Calculated properties

Task: estimate the DD-RSH-CAM result for rhombohedral In2ZnSiO6 (No. 148).
Answer: theoretical widest gap in the density of states around E_F 4.480 eV and theoretical energy gap between occupied and unoccupied states 4.480 eV